Relaxed structures from a DFT study of these cases:
- tricarbonyl(trimethylenemethane)ruthenium adsorbed on a full inhibitor layer of CF3C2H4SH (bound by CF3C2H4SH → C3H4SF3* + ½ H2; 5.7 per nm²) on bare Ru(0001)
- the reaction Ru(tmm)(CO)3 → Ru(tmm)(CO)2* + CO* (Ru(tmm)(CO)3 = tricarbonyl(trimethylenemethane)ruthenium) at a full inhibitor layer of CF3C2H4SH (bound by CF3C2H4SH → C3H4SF3* + ½ H2; 5.7 per nm²) on bare Ru(0001)
- the reaction Ru(tmm)(CO)3 → C7H5O3Ru* + H* (by C-H scission; Ru(tmm)(CO)3 = tricarbonyl(trimethylenemethane)ruthenium) at a full inhibitor layer of CF3C2H4SH (bound by CF3C2H4SH → C3H4SF3* + ½ H2; 5.7 per nm²) on bare Ru(0001)
- the reaction [C3H4F3S]* + Ru(tmm)(CO)3 → [C3H4F3S]Ru(tmm)(CO)2* + CO (Ru(tmm)(CO)3 = tricarbonyl(trimethylenemethane)ruthenium) at a full inhibitor layer of CF3C2H4SH (bound by CF3C2H4SH → C3H4SF3* + ½ H2; 5.7 per nm²) on bare Ru(0001)
- tricarbonyl(trimethylenemethane)ruthenium adsorbed on a full inhibitor layer of CF3C2H4SH (bound by CF3C2H4SH → C3H4SF3* + ½ H2; 5.7 per nm²), less one molecule per cell, on bare Ru(0001)
- the reaction [C3H4F3S]* + Ru(tmm)(CO)3 → [C3H4F3S]Ru(tmm)(CO)2* + CO (Ru(tmm)(CO)3 = tricarbonyl(trimethylenemethane)ruthenium) at a full inhibitor layer of CF3C2H4SH (bound by CF3C2H4SH → C3H4SF3* + ½ H2; 5.7 per nm²), less one molecule per cell, on bare Ru(0001)
- the reaction Ru(tmm)(CO)3 → Ru(tmm)(CO)2* + CO* (Ru(tmm)(CO)3 = tricarbonyl(trimethylenemethane)ruthenium) at a full inhibitor layer of CF3C2H4SH (bound by CF3C2H4SH → C3H4SF3* + ½ H2; 5.7 per nm²), less one molecule per cell, on bare Ru(0001)
- the reaction Ru(tmm)(CO)3 → C7H5O3Ru* + H* (by C-H scission; Ru(tmm)(CO)3 = tricarbonyl(trimethylenemethane)ruthenium) at a full inhibitor layer of CF3C2H4SH (bound by CF3C2H4SH → C3H4SF3* + ½ H2; 5.7 per nm²), less one molecule per cell, on bare Ru(0001)

They can include metastable forms and reference structures, such as a clean host or a free molecule. Learned potentials proposed many of the starting structures, and made any amorphous part.

A slab (C24F24H32Ru100S8), relaxed in r2SCAN+rVV10 with the first 50 atoms held:
188
Lattice="13.485 0 0 -6.7425 11.6784 0 0 0 27.5" pbc="T T F"
Ru 0 1.557 6
Ru 2.697 1.557 6
Ru 5.394 1.557 6
Ru 8.091 1.557 6
Ru 10.788 1.557 6
Ru -1.349 3.893 6
Ru 1.348 3.893 6
Ru 4.045 3.893 6
Ru 6.742 3.893 6
Ru 9.439 3.893 6
Ru -2.697 6.229 6
Ru 0 6.229 6
Ru 2.697 6.229 6
Ru 5.394 6.229 6
Ru 8.091 6.229 6
Ru -4.046 8.564 6
Ru -1.349 8.564 6
Ru 1.348 8.564 6
Ru 4.045 8.564 6
Ru 6.742 8.564 6
Ru -5.394 10.9 6
Ru -2.697 10.9 6
Ru 0 10.9 6
Ru 2.697 10.9 6
Ru 5.394 10.9 6
Ru 1.348 0.779 8.126
Ru 4.045 0.779 8.126
Ru 6.742 0.779 8.126
Ru 9.439 0.779 8.126
Ru 12.136 0.779 8.126
Ru 0 3.114 8.126
Ru 2.697 3.114 8.126
Ru 5.394 3.114 8.126
Ru 8.091 3.114 8.126
Ru 10.788 3.114 8.126
Ru -1.349 5.45 8.126
Ru 1.348 5.45 8.126
Ru 4.045 5.45 8.126
Ru 6.742 5.45 8.126
Ru 9.439 5.45 8.126
Ru -2.697 7.786 8.126
Ru 0 7.786 8.126
Ru 2.697 7.786 8.126
Ru 5.394 7.786 8.126
Ru 8.091 7.786 8.126
Ru -4.046 10.121 8.126
Ru -1.349 10.121 8.126
Ru 1.348 10.121 8.126
Ru 4.045 10.121 8.126
Ru 6.742 10.121 8.126
Ru 2.698 1.544 10.236
Ru 0.009 1.554 10.234
Ru 5.387 1.552 10.242
Ru 1.35 3.892 10.246
Ru 9.438 3.879 10.245
Ru -2.687 6.238 10.235
Ru 2.701 6.226 10.223
Ru 8.097 6.231 10.241
Ru 1.354 8.566 10.244
Ru 6.747 8.559 10.234
Ru -5.389 10.9 10.238
Ru -2.687 10.892 10.241
Ru 0.005 10.904 10.231
Ru 5.396 10.908 10.233
Ru 8.094 1.544 10.255
Ru 10.777 1.554 10.26
Ru -1.36 3.887 10.257
Ru 4.034 3.897 10.255
Ru 6.751 3.883 10.252
Ru 0.006 6.236 10.265
Ru 5.392 6.235 10.258
Ru -4.039 8.554 10.256
Ru -1.349 8.562 10.265
Ru 4.046 8.559 10.267
Ru 2.688 10.918 10.277
Ru 1.324 0.743 12.324
Ru 4.059 0.744 12.313
Ru 6.744 0.764 12.318
Ru 12.136 0.759 12.284
Ru -0.001 3.117 12.309
Ru 2.699 3.102 12.319
Ru 5.403 3.096 12.3
Ru 8.103 3.126 12.33
Ru 10.784 3.119 12.33
Ru 1.342 5.405 12.295
Ru 4.056 5.444 12.325
Ru 6.708 5.432 12.305
Ru -1.332 5.485 12.329
Ru 9.453 5.472 12.289
Ru -2.695 7.795 12.298
Ru -0.036 7.801 12.331
Ru 2.712 7.75 12.319
Ru 5.377 7.799 12.335
Ru 8.129 7.777 12.342
Ru -4 10.091 12.282
Ru -1.387 10.115 12.287
Ru 1.334 10.066 12.325
Ru 4.068 10.114 12.297
Ru 6.764 10.103 12.289
Ru 9.417 0.75 12.64
S 2.719 1.504 14.032
S 9.367 4.033 14.074
S 0.074 4.63 14.098
S 5.372 4.779 14.115
S 1.533 8.559 14.122
S 6.816 8.633 14.074
S 11.075 0.167 14.2
S 7.759 0.446 14.339
H 7.104 2.597 15.314
H 8.389 5.836 15.269
H 11.038 2.228 15.439
H -2.45 5.76 15.389
H 4.045 0.216 15.539
H 12.607 1.406 15.534
H 4.709 6.581 15.538
H 3.402 9.163 15.482
C 11.527 1.269 15.625
H 1.76 3.947 15.624
C 9.021 5.02 15.622
H 1.587 5.72 15.606
H -5.244 9.705 15.638
H 6.61 10.428 15.639
C 3.461 1.125 15.683
C 7.646 1.725 15.681
C 1.048 4.774 15.673
C 5.304 5.686 15.726
C 2.328 9.21 15.667
C 7.172 9.493 15.684
H 2.019 10.257 15.71
H 4.135 1.967 15.858
H 8.672 2.018 15.916
H 6.33 5.978 15.939
C -3.153 5.524 16.195
F -3.743 7.808 16.196
H 8.475 4.389 16.325
H 1.825 0.088 16.65
H 3.674 4.651 16.725
C 2.436 0.98 16.787
H 5.887 1.049 16.763
H 1.772 1.841 16.842
H -0.498 3.809 16.828
H -2.703 4.778 16.848
C 4.745 4.824 16.84
C 11.141 0.643 16.948
C 6.969 1.065 16.877
H 5.245 3.856 16.878
C 0.126 4.702 16.873
H -0.527 5.574 16.904
H 2.339 7.439 16.915
H 7.307 7.687 16.864
C 1.921 8.444 16.908
C 6.806 8.654 16.89
H 7.292 0.029 16.989
H 10.062 0.532 17.048
C -3.332 6.789 16.986
H 0.834 8.363 16.993
H 5.731 8.483 16.952
H 4.845 11.334 17.067
F -2.176 7.183 17.557
F 9.243 6.657 17.968
C 3.13 0.859 18.124
C 11.619 1.481 18.105
F -0.519 1.631 18.087
F 11.105 2.739 18.056
F 3.752 9.347 18.119
C 7.275 1.745 18.185
F 6.96 3.064 18.156
C 0.848 4.665 18.195
C 4.966 5.48 18.182
F 4.348 6.686 18.243
C 2.414 9.134 18.158
C 7.227 9.316 18.18
F -4.931 9.552 18.214
F -2.786 11.469 18.154
F 1.707 3.626 18.28
F 1.847 10.357 18.309
F 6.623 10.52 18.339
F 3.9 1.945 18.372
F 6.275 5.714 18.408
F 1.585 5.78 18.395
F 8.59 1.685 18.487
F 2.266 0.737 19.131
F 6.608 1.193 19.2
F -0.012 4.563 19.213
F 4.502 4.738 19.186
F 6.917 8.57 19.242
F 11.288 0.957 19.282
F 2.148 8.436 19.26

A slab (C31F24H38O3Ru101S8), relaxed in r2SCAN+rVV10 with the first 50 atoms held:
205
Lattice="13.485 0 0 -6.7425 11.6784 0 0 0 30" pbc="T T F"
Ru 0 1.557 6
Ru 2.697 1.557 6
Ru 5.394 1.557 6
Ru 8.091 1.557 6
Ru 10.788 1.557 6
Ru -1.349 3.893 6
Ru 1.348 3.893 6
Ru 4.045 3.893 6
Ru 6.742 3.893 6
Ru 9.439 3.893 6
Ru -2.697 6.229 6
Ru 0 6.229 6
Ru 2.697 6.229 6
Ru 5.394 6.229 6
Ru 8.091 6.229 6
Ru -4.046 8.564 6
Ru -1.349 8.564 6
Ru 1.348 8.564 6
Ru 4.045 8.564 6
Ru 6.742 8.564 6
Ru -5.394 10.9 6
Ru -2.697 10.9 6
Ru 0 10.9 6
Ru 2.697 10.9 6
Ru 5.394 10.9 6
Ru 1.348 0.779 8.126
Ru 4.045 0.779 8.126
Ru 6.742 0.779 8.126
Ru 9.439 0.779 8.126
Ru 12.136 0.779 8.126
Ru 0 3.114 8.126
Ru 2.697 3.114 8.126
Ru 5.394 3.114 8.126
Ru 8.091 3.114 8.126
Ru 10.788 3.114 8.126
Ru -1.349 5.45 8.126
Ru 1.348 5.45 8.126
Ru 4.045 5.45 8.126
Ru 6.742 5.45 8.126
Ru 9.439 5.45 8.126
Ru -2.697 7.786 8.126
Ru 0 7.786 8.126
Ru 2.697 7.786 8.126
Ru 5.394 7.786 8.126
Ru 8.091 7.786 8.126
Ru -4.046 10.121 8.126
Ru -1.349 10.121 8.126
Ru 1.348 10.121 8.126
Ru 4.045 10.121 8.126
Ru 6.742 10.121 8.126
Ru -0.001 1.55 10.22
Ru 2.708 1.558 10.233
Ru 5.387 1.558 10.249
Ru 1.345 3.903 10.245
Ru 9.439 3.88 10.249
Ru 2.678 6.221 10.212
Ru 5.389 6.22 10.239
Ru 8.091 6.225 10.236
Ru 1.346 8.548 10.214
Ru -4.036 8.557 10.24
Ru 4.046 8.557 10.245
Ru 6.737 8.565 10.229
Ru -5.39 10.893 10.233
Ru -2.677 10.909 10.246
Ru 2.731 10.928 10.213
Ru 5.38 10.898 10.233
Ru 8.098 1.551 10.269
Ru 10.779 1.552 10.257
Ru -1.358 3.886 10.261
Ru 4.052 3.891 10.256
Ru 6.744 3.864 10.272
Ru -2.677 6.249 10.254
Ru 0.007 6.246 10.259
Ru -1.339 8.573 10.267
Ru -0.02 10.921 10.251
Ru 1.331 10.119 12.184
Ru 1.293 0.747 12.281
Ru 12.13 0.751 12.288
Ru 0 3.106 12.299
Ru 2.667 3.107 12.304
Ru 10.788 3.11 12.327
Ru 1.318 5.422 12.326
Ru 6.741 5.438 12.263
Ru -1.313 5.467 12.314
Ru 4.038 5.455 12.305
Ru 9.451 5.462 12.272
Ru 2.702 7.742 12.278
Ru -2.714 7.779 12.346
Ru 5.375 7.76 12.301
Ru 8.079 7.783 12.287
Ru 3.989 10.047 12.341
Ru -4.026 10.119 12.277
Ru 6.729 10.093 12.291
Ru 4.017 0.776 12.425
Ru 6.786 0.789 12.436
Ru 8.121 3.149 12.355
Ru -1.288 10.103 12.352
Ru 5.392 3.198 12.45
Ru 0.001 7.841 12.503
Ru 9.491 0.727 12.662
C 5.424 1.55 13.777
S 2.499 1.57 14.027
S 9.463 4.041 14.067
S 0.079 4.547 14.135
S 6.689 8.57 14.061
S 2.749 8.987 14.187
S 7.953 0.244 14.323
S 11.231 0.306 14.323
S 4.528 4.451 14.306
C -3.969 10.026 14.371
C -0.098 7.691 14.539
C -3.032 7.782 14.482
C -2.816 9.197 14.516
H -4.075 7.501 14.614
H -4.86 9.506 14.634
Ru 0.479 9.608 14.606
H -3.894 11.008 14.794
H 6.691 5.408 14.905
O 5.377 1.539 14.987
H -2.345 7.126 14.985
H -1.795 10.977 15.037
C -1.643 9.901 15.094
H 2.058 4.198 15.413
C 5.734 5.296 15.424
O -0.41 6.947 15.404
H 4.606 8.205 15.367
H -0.638 1.674 15.451
H 7.424 2.239 15.527
H 8.723 5.686 15.613
H 5.346 6.3 15.601
C 11.81 1.434 15.69
H 9.125 1.745 15.735
H 11.23 2.356 15.675
C 1.161 4.759 15.656
H 1.428 5.81 15.67
C 3.714 8.722 15.706
H 7.436 10.143 15.725
C 8.089 1.411 15.759
C 9.132 4.688 15.77
C 6.82 9.25 15.809
C 2.624 1.827 15.859
H 3.388 2.6 15.944
H 3.968 9.747 15.985
H 1.649 2.239 16.103
H -1.726 9.614 16.15
H 5.823 9.57 16.074
H 8.36 4.04 16.175
H -2.289 5.19 16.231
H 3.707 0.004 16.369
H 8.169 7.649 16.392
H 5.869 3.436 16.531
C 0.427 9.496 16.498
C 5.915 4.51 16.717
C 10.328 4.717 16.696
C 2.923 0.646 16.762
H -0.496 3.9 16.787
H 1.964 7.978 16.773
C 7.37 8.257 16.816
H 2.036 0.043 16.946
H 3.367 6.958 16.908
C 3.047 7.993 16.853
H 5.405 11.334 16.86
C 11.669 0.63 16.973
H 10.595 3.713 17.018
C 0.507 4.289 16.955
H 6.689 0.441 17.083
C 7.744 0.718 17.057
H 10.624 0.449 17.217
H 6.879 4.738 17.169
H 6.589 7.597 17.191
H 1.597 11.492 17.172
H 1.085 3.476 17.393
F 3.641 4.633 17.365
O 0.184 9.358 17.611
F -3.357 6.83 17.728
F -4.272 9.441 17.689
C 4.914 4.83 17.788
C 9.995 5.507 17.948
F -0.544 6.234 17.89
F 0.181 1.299 18.029
F 4.704 1.608 17.964
C 7.979 8.981 17.999
C 3.446 1.122 18.097
C 0.397 5.297 18.081
C 12.32 1.233 18.189
F 5.003 6.134 18.156
C 3.404 8.673 18.156
F 2.925 9.946 18.192
C 8.021 1.542 18.289
F 9.304 1.991 18.316
F 8.708 5.311 18.336
F 1.554 5.956 18.287
F 4.748 8.797 18.296
F 11.907 2.49 18.444
F 7.25 2.637 18.374
F 7.252 10.064 18.359
F 2.707 2.111 18.635
F 5.085 4.114 18.893
F 3.502 0.125 18.985
F -2.723 5.175 18.982
F 8.09 8.199 19.071
F 0.099 4.661 19.225
F 2.942 8.044 19.227
F 12.083 0.501 19.278
F 7.83 0.823 19.397

A slab (C30F24H38O2Ru101S8), relaxed in r2SCAN+rVV10 with the first 50 atoms held:
203
Lattice="13.485 0 0 -6.7425 11.6784 0 0 0 30" pbc="T T F"
Ru 0 1.557 6
Ru 2.697 1.557 6
Ru 5.394 1.557 6
Ru 8.091 1.557 6
Ru 10.788 1.557 6
Ru -1.349 3.893 6
Ru 1.348 3.893 6
Ru 4.045 3.893 6
Ru 6.742 3.893 6
Ru 9.439 3.893 6
Ru -2.697 6.229 6
Ru 0 6.229 6
Ru 2.697 6.229 6
Ru 5.394 6.229 6
Ru 8.091 6.229 6
Ru -4.046 8.564 6
Ru -1.349 8.564 6
Ru 1.348 8.564 6
Ru 4.045 8.564 6
Ru 6.742 8.564 6
Ru -5.394 10.9 6
Ru -2.697 10.9 6
Ru 0 10.9 6
Ru 2.697 10.9 6
Ru 5.394 10.9 6
Ru 1.348 0.779 8.126
Ru 4.045 0.779 8.126
Ru 6.742 0.779 8.126
Ru 9.439 0.779 8.126
Ru 12.136 0.779 8.126
Ru 0 3.114 8.126
Ru 2.697 3.114 8.126
Ru 5.394 3.114 8.126
Ru 8.091 3.114 8.126
Ru 10.788 3.114 8.126
Ru -1.349 5.45 8.126
Ru 1.348 5.45 8.126
Ru 4.045 5.45 8.126
Ru 6.742 5.45 8.126
Ru 9.439 5.45 8.126
Ru -2.697 7.786 8.126
Ru 0 7.786 8.126
Ru 2.697 7.786 8.126
Ru 5.394 7.786 8.126
Ru 8.091 7.786 8.126
Ru -4.046 10.121 8.126
Ru -1.349 10.121 8.126
Ru 1.348 10.121 8.126
Ru 4.045 10.121 8.126
Ru 6.742 10.121 8.126
Ru 0 1.547 10.239
Ru 2.699 1.55 10.234
Ru 5.387 1.563 10.238
Ru 1.351 3.9 10.249
Ru 4.052 3.903 10.25
Ru 2.686 6.218 10.221
Ru 8.089 6.229 10.241
Ru 1.344 8.545 10.215
Ru -4.038 8.556 10.241
Ru 6.736 8.567 10.234
Ru -5.396 10.899 10.243
Ru -2.687 10.895 10.23
Ru -0.011 10.91 10.233
Ru 2.728 10.927 10.218
Ru 5.378 10.904 10.245
Ru 10.777 1.547 10.275
Ru 8.107 1.556 10.254
Ru -1.354 3.882 10.268
Ru 6.752 3.878 10.26
Ru 9.44 3.877 10.251
Ru -2.671 6.246 10.255
Ru 0.009 6.245 10.262
Ru 5.383 6.223 10.251
Ru -1.337 8.572 10.27
Ru 4.044 8.562 10.252
Ru 1.324 10.11 12.186
Ru 1.321 0.76 12.311
Ru 4.058 0.772 12.302
Ru 6.754 0.804 12.291
Ru 12.114 0.751 12.323
Ru 0.015 3.106 12.312
Ru 2.7 3.097 12.296
Ru 5.423 3.147 12.333
Ru 10.793 3.116 12.336
Ru 1.328 5.422 12.326
Ru 4.056 5.431 12.334
Ru 6.737 5.44 12.264
Ru -1.304 5.462 12.323
Ru 9.454 5.463 12.27
Ru 2.698 7.745 12.289
Ru -2.718 7.777 12.341
Ru 5.366 7.769 12.308
Ru 8.075 7.786 12.296
Ru -4.041 10.122 12.28
Ru -1.281 10.131 12.338
Ru 3.979 10.061 12.348
Ru 6.725 10.104 12.296
Ru 8.105 3.139 12.352
Ru -0.007 7.833 12.51
Ru 9.446 0.756 12.699
S 2.695 1.567 14.014
S 9.476 4.044 14.066
S 6.66 8.593 14.064
S 0.147 4.544 14.159
S 2.712 9.013 14.192
S 7.704 0.299 14.289
S 4.773 4.358 14.292
S 11.142 0.34 14.353
C -4.03 10.055 14.378
C -3.04 7.841 14.461
C -2.852 9.262 14.479
H -4.077 7.551 14.62
C -0.131 7.699 14.555
Ru 0.42 9.626 14.594
H -4.897 9.505 14.659
H 6.886 5.487 14.833
H -3.985 11.04 14.798
H -1.837 11.071 14.874
H -2.341 7.215 14.979
C -1.679 9.999 15.026
H 2.171 4.293 15.44
C 5.944 5.331 15.365
O -0.436 6.953 15.424
H 4.54 8.183 15.401
H -0.918 1.942 15.467
H 8.04 2.302 15.511
H 8.833 5.794 15.544
H 5.477 6.31 15.481
H 1.477 5.895 15.626
C 7.432 1.426 15.734
C 11.601 1.507 15.731
H 6.378 1.703 15.687
C 1.256 4.834 15.662
C 9.285 4.822 15.738
C 3.652 8.715 15.727
H 7.372 10.192 15.719
C 2.74 1.881 15.833
H 10.854 2.296 15.777
C 6.756 9.299 15.804
H 3.513 2.643 15.931
H 1.769 2.32 16.041
H -2.13 5.443 15.975
H 5.753 9.617 16.047
H 3.919 9.732 16.023
H -1.796 9.809 16.102
H 8.583 4.191 16.269
H 3.734 0.012 16.368
H 8.094 7.698 16.413
C 10.557 4.958 16.54
C 0.361 9.538 16.484
H 6.387 3.604 16.605
C 6.212 4.673 16.713
H 1.866 7.985 16.744
C 2.992 0.705 16.759
H -0.492 4.343 16.842
C 7.294 8.314 16.826
H 5.46 11.423 16.828
H 8.616 0.028 16.871
H 10.906 3.986 16.878
H 3.263 6.956 16.926
C 2.946 7.992 16.856
H 2.082 0.147 16.964
C 7.811 0.746 17.039
C 11.65 0.669 17
C 0.586 4.41 16.965
F 3.93 4.418 17.219
H 7.095 5.11 17.182
H 6.505 7.663 17.198
H 10.653 0.387 17.333
H 0.922 3.425 17.285
H 6.972 0.197 17.462
F -3.244 7.104 17.487
O 0.088 9.415 17.593
F 9.297 2.482 17.669
C 5.11 4.843 17.716
F -4.395 9.578 17.689
C -3.189 5.786 17.779
F 0.201 1.391 17.943
F 4.814 1.673 17.882
F 4.953 6.15 18.043
F 0.271 6.53 18.016
C 7.891 9.039 18.01
C 3.557 1.183 18.072
C 8.294 1.677 18.12
C 12.346 1.315 18.169
C 0.793 5.3 18.174
C 3.265 8.672 18.168
F 2.814 9.955 18.179
F 11.93 2.572 18.413
F 9.109 5.47 18.353
F 4.604 8.764 18.366
F 7.113 10.066 18.42
F 2.088 5.475 18.489
F 2.836 2.166 18.634
F 7.339 2.494 18.58
F -2.248 5.616 18.704
F 5.335 4.194 18.855
F 3.659 0.189 18.958
F 8.076 8.23 19.053
F 8.787 0.994 19.159
F 0.21 4.744 19.247
F 2.739 8.058 19.219
F 12.178 0.609 19.288
